NiCu5 (C2/m); DFT (r2SCAN); shortest bond length from Ni to its first coordination sphere 2.508 Å; longest Ni–neighbour distance in the first coordination sphere 2.521 Å
wolframite nickel tungsten oxide; DFT-PBE; shortest bond length from Ni to its first coordination sphere 2.044 Å; longest Ni–neighbour distance in the first coordination sphere 2.075 Å
Ni3Sn4 (C2/m); DFT-PBEsol; shortest bond length from Ni to its first coordination sphere 2.517 Å; longest Ni–neighbour distance in the first coordination sphere 2.733 Å
Fe3CoNi2 (C2/m); DFT-PBE; shortest bond length from Ni to its first coordination sphere 2.490 Å; longest Ni–neighbour distance in the first coordination sphere 2.561 Å
Fe3Co2Ni2 (Cm); DFT-PBEsol; shortest bond length from Ni to its first coordination sphere 2.383 Å; longest Ni–neighbour distance in the first coordination sphere 2.806 Å
CoPt7Ni6 (C2/m); DFT (LDA); shortest bond length from Ni to its first coordination sphere 2.567 Å; longest Ni–neighbour distance in the first coordination sphere 2.677 Å
PtNiGeSi (P2_1/m); DFT-PBE; shortest bond length from Ni to its first coordination sphere 2.365 Å; longest Ni–neighbour distance in the first coordination sphere 2.775 Å